Simulation summary

YScSn2 (Pmc21, No. 26) | r2SCAN | occupation n_4d per Y atom 2.2 | centroid of the occupied Y 4d PDOS (EF = 0) -2.04 eV | occupation n_3d per Sc atom 1.8 | centroid of the occupied Sc 3d PDOS (EF = 0) -1.41 eV | occupation n_5s per Sn atom 1.4 | centroid of the occupied Sn 5s PDOS (EF = 0) -7.80 eV
La5Ge2Bi (I4/mcm, No. 140) | r2SCAN | occupation n_5d per La atom 2.1 | centroid of the occupied La 5d PDOS (EF = 0) -1.61 eV | occupation n_4f per La atom 0.1 | centroid of the occupied La 4f PDOS (EF = 0) -1.23 eV | occupation n_4s per Ge atom 1.4 | centroid of the occupied Ge 4s PDOS (EF = 0) -7.86 eV
YCu3Te3 (Pnnm, No. 58) | r2SCAN | occupation n_4d per Y atom 2.1 | occupation n_3d per Cu atom 9.8 | centroid of the occupied Cu 3d PDOS (E_VBM = 0) -2.87 eV | occupation n_5s per Te atom 1.7 | centroid of the occupied Te 5s PDOS (E_VBM = 0) -12.03 eV | occupation n_5p per Te atom 4.7
PbC12N4H10Cl2 (P-1) | r2SCAN+rVV10 | occupation n_6s per Pb atom 2.0 | centroid of the occupied Pb 6s PDOS (E_VBM = 0) -5.67 eV | occupation n_6p per Pb atom 1.0 | centroid of the occupied Pb 6p PDOS (E_VBM = 0) -2.57 eV | occupation n_2p per C atom 2.7 | centroid of the occupied C 2p PDOS (E_VBM = 0) -5.28 eV
Cu2NiS3 (Cc, No. 9) | r2SCAN | occupation n_3d per Cu atom 9.5 | centroid of the occupied Cu 3d PDOS (EF = 0) -2.64 eV | occupation n_3d per Ni atom 8.5 | centroid of the occupied Ni 3d PDOS (EF = 0) -2.61 eV | occupation n_3p per S atom 4.8 | centroid of the occupied S 3p PDOS (EF = 0) -3.85 eV
Ba4PtF (Cmcm, No. 63) | r2SCAN | occupation n_5p per Ba atom 6.0 | centroid of the occupied Ba 5p PDOS (EF = 0) -14.46 eV | occupation n_5d per Pt atom 9.5 | centroid of the occupied Pt 5d PDOS (EF = 0) -2.96 eV | occupation n_2p per F atom 5.7 | centroid of the occupied F 2p PDOS (EF = 0) -6.90 eV
Mn4Co2GeSi (P-4m2) | r2SCAN | occupation n_4p per Ge atom 3.4 | centroid of the occupied Ge 4p PDOS (EF = 0) -4.59 eV | occupation n_3p per Si atom 3.3 | centroid of the occupied Si 3p PDOS (EF = 0) -4.64 eV
WMo3Se2S6 (P-6m2, No. 187) | r2SCAN+rVV10 | occupation n_5d per W atom 5.0 | centroid of the occupied W 5d PDOS (E_VBM = 0) -2.96 eV | occupation n_4d per Mo atom 5.1 | centroid of the occupied Mo 4d PDOS (E_VBM = 0) -3.79 eV | occupation n_4p per Se atom 4.2 | centroid of the occupied Se 4p PDOS (E_VBM = 0) -3.50 eV
Ba2PtBi5 (I4mm, No. 107) | r2SCAN+rVV10 | occupation n_5p per Ba atom 6.0 | centroid of the occupied Ba 5p PDOS (EF = 0) -13.83 eV | occupation n_5d per Pt atom 9.1 | centroid of the occupied Pt 5d PDOS (EF = 0) -3.12 eV | occupation n_6s per Bi atom 1.9 | centroid of the occupied Bi 6s PDOS (EF = 0) -10.81 eV
Fr3InSb2 (Ibam, No. 72) | r2SCAN+rVV10 | occupation n_5s per In atom 1.2 | centroid of the occupied In 5s PDOS (E_VBM = 0) -5.19 eV | occupation n_5p per In atom 1.9 | occupation n_5s per Sb atom 1.7 | centroid of the occupied Sb 5s PDOS (E_VBM = 0) -8.10 eV | occupation n_5p per Sb atom 4.2
Zr2Fe2Co15 (R-3m, No. 166) | r2SCAN | occupation n_4d per Zr atom 3.1 | centroid of the occupied Zr 4d PDOS (EF = 0) -2.73 eV | occupation n_3d per Fe atom 6.7 | centroid of the occupied Fe 3d PDOS (EF = 0) -3.11 eV | occupation n_3d per Co atom 7.8 | centroid of the occupied Co 3d PDOS (EF = 0) -2.87 eV
BaLaGe (P4/nmm, No. 129) | r2SCAN | occupation n_4s per Ge atom 1.5 | centroid of the occupied Ge 4s PDOS (EF = 0) -7.55 eV | occupation n_4p per Ge atom 3.6 | centroid of the occupied Ge 4p PDOS (EF = 0) -1.39 eV
VCl2F (C2/m, No. 12) | r2SCAN+U+rVV10 | occupation n_3d per V atom 3.1 | centroid of the occupied V 3d PDOS (E_VBM = 0) -1.86 eV | occupation n_3p per Cl atom 5.4 | centroid of the occupied Cl 3p PDOS (E_VBM = 0) -2.52 eV | occupation n_2p per F atom 5.6 | centroid of the occupied F 2p PDOS (E_VBM = 0) -5.26 eV
TlAgV2O6 (C2/c, No. 15) | r2SCAN | occupation n_3d per V atom 2.9 | centroid of the occupied V 3d PDOS (E_VBM = 0) -3.96 eV | occupation n_2p per O atom 4.8 | centroid of the occupied O 2p PDOS (E_VBM = 0) -3.15 eV
Cs2SnIBr3 (I4mm, No. 107) | r2SCAN+rVV10 | occupation n_5p per Cs atom 6.0 | centroid of the occupied Cs 5p PDOS (E_VBM = 0) -8.87 eV | occupation n_5s per Sn atom 1.9 | centroid of the occupied Sn 5s PDOS (E_VBM = 0) -5.98 eV | occupation n_5p per Sn atom 1.6 | occupation n_5p per I atom 5.6
In6GaSn (P-1, No. 2) | r2SCAN | occupation n_4p per Ga atom 1.8 | centroid of the occupied Ga 4p PDOS (EF = 0) -3.25 eV | occupation n_5s per Sn atom 1.5 | centroid of the occupied Sn 5s PDOS (EF = 0) -6.64 eV | occupation n_5p per Sn atom 2.4 | centroid of the occupied Sn 5p PDOS (EF = 0) -2.81 eV